* thermal ALD of TiSi2 on Si/Ti-terminated C54-TiSi2(131) (axes a < b < c) from Ti(CH3)Cl3, then SiH2I2, doses: 10 Pa for 2 s then 100 Pa for 10 s, with 5 s purges: a mean-field microkinetic model on rev-vdW-DF2 (worse than guessing on published processes) (remark: this model missed its lab check; growth from the precursor alone may be false; the model has no sink for the precursor's carbon, so any that stays limits growth; saturation is unsure, as dense layers rebuild the surface; no growth of TiSi2, with solid C favoured; that may be false, as this functional puts deposition too far uphill) net Si growth per cycle (400 °C) 0.00 atoms/nm², net Ti growth per cycle (400 °C) 0.00 atoms/nm²
* three-pulse thermal ALD process for Ti<sub>5</sub>Si<sub>3</sub> with TiCl<sub>4</sub> first, SiCl<sub>4</sub> second and H<sub>2</sub> third on Si- and Ti-co-terminated Ti<sub>5</sub>Si<sub>3</sub>(0001), doses: 10 Pa for 2 s then 100 Pa for 10 s then 100 Pa for 10 s, with 5 s purges: a mean-field microkinetic model on optB88-vdW//rev-vdW-DF2 (worse than guessing on published processes) (remark: this model missed its lab check; some by-products' volatility is assumed; etching; that may be false, as this functional puts deposition too far uphill; the amount may depend on the film's assumed reach) net Si growth per cycle (300 °C) -2.8 atoms/nm², net Ti growth per cycle (300 °C) -4.7 atoms/nm², net Si growth per cycle (400 °C) -5.6 atoms/nm², net Ti growth per cycle (400 °C) -9.4 atoms/nm²
* thermal ALD of ZrSi2 on Si-terminated ZrSi2(021) (axes c < a < b) from ZrCpCl3, then SiH3Cl, doses: 10 Pa for 2 s then 100 Pa for 10 s, with 5 s purges: a mean-field microkinetic model on optB88-vdW//rev-vdW-DF2 (worse than guessing on published processes) (remark: this model missed its lab check; the model has no sink for the precursor's carbon, so any that stays limits growth; saturation is unsure, as dense layers rebuild the surface; no growth of ZrSi2, with solid ZrCl3 favoured; that may be false, as this functional puts deposition too far uphill) net Si growth per cycle (100 °C) 0.00 atoms/nm², net Zr growth per cycle (100 °C) 0.00 atoms/nm²